Computed values

With HSE06, we obtain for the S-on-Mo substitutional defect in unsupported monolayer 2H-MoS$_2$ subjected to 2% equibiaxial compression (remark: not checked against measurements) a formation energy when neutral (from α-S and bcc Mo) of 7.63 eV, a defect formation energy in the neutral charge state, Mo-rich limit of 9.07 eV and a defect formation energy in the neutral charge state, S-rich limit of 4.75 eV.
Calculations on the Si–Ni pair (neutral atoms, isolated) (lowest state found, a positive value means Ni is the positive end of the dipole) with scalar-relativistic r²SCAN yield a dipole moment with the atoms 1.8 Å apart of 0.75 D.
Calculations on tetrakis(dimethylamido)hafnium adsorbed on a full inhibitor layer of butylamine (bound by BuNH2 + OH* → C4H10N* + H2O; 4.2 per nm²), less one molecule per cell, on a-HfO$_2$ with an OH site density of 6.7 sites/nm² (in-plane cell area 1.19 nm²) with rev-vdW-DF2//r²SCAN+rVV10 (remark: not checked against measurements; one patch of a glass that a learned potential made; the adsorbed precursor has a lower state, perhaps behind a barrier) yield a non-dissociative adsorption energy (negative if bound) of -0.76 eV.
With LAK on r²SCAN geometries, we obtain for a Zn atom (bonded to 4 O at 1.92 to 1.99 Å) in In-Ga-Zn oxide (amorphous, 2:2:1 metal atomic ratio) (quenched structure 4, no defects) (remark: such values missed their lab check; a learned potential made the glass) a ⁶⁷Zn quadrupolar coupling constant C_Q of 18.7 MHz.
Calculations on the reaction HCl(g) → Cl(surface) + 1/2 H2(g) on initially bare Cu(111), after adsorbing 13.7 Cl per nm² (0.66 nm² cell) with r²SCAN+rVV10 (remark: this method missed its lab check; a rebuilt layer, which a real surface needn't reach) yield a mean energy change of the reaction on going from zero to this coverage of -0.67 eV.
Calculations on the Si$_{N}$ defect in YAl$_3$N$_4$ (Cm, #8) (atomically ordered alloy, substitution at the 2a Wyckoff site, 4 neighbouring Al atoms, average site–Al distance 2.02 Å) with HSE06 (remark: a lower state may be missing; not checked against measurements) yield a ZPL (h⁺ capture at q = -1) of 2.01 eV, a lattice reorganization energy λ (h⁺ capture, initial q = -1) of 0.58 eV, an average phonon energy for hole capture in charge state -1 of 68 meV, a lower bound on the Huang–Rhys factor S for hole capture in charge state -1 of 8.6, a classical activation energy for non-radiative capture of a hole by the defect with charge -1 of 0.87 eV and a peak emission energy E$_{em}$ for hole capture at charge -1 (if radiative) of 1.43 eV.
With r2SCAN, we obtain for an O atom (bonded to 2 Ga and 1 Zn; 3.64 Å from the defect) at interstitial H (charge +1; as a hydroxyl; nearest metals Zn at 2.4 Å, Ga at 2.4 Å, In at 2.7 Å, Zn at 3.1 Å and In at 3.1 Å) in amorphous In-Ga-Zn oxide (In:Ga:Zn = 1:3:2) (remark: such values missed their lab check; a learned potential made the glass) a ¹⁷O quadrupole coupling constant (C_Q) of 5.59 MHz and an electric-field-gradient (EFG) asymmetry η of 0.57.
With r²SCAN+rVV10, we obtain for the reaction O-[C4H12NSi]* + MoO2Br2 → O-MoOBr2(O[C4H12NSi])* at a full inhibitor layer of bis(dimethylamino)dimethylsilane (bound by SiMe2(NMe2)2 + H* → SiC4H12N* + C2H7N; 1.8 per nm²), less one molecule per cell, on a-Al$_2$O$_3$ with an OH site density of 7.2 sites/nm² (in-plane cell area 1.11 nm²) (remark: not checked against measurements; one patch of a glass that a learned potential made; other bonds change too; the slab has a lower form) a final-state energy with products adsorbed, relative to reactants at infinite separation of -1.04 eV.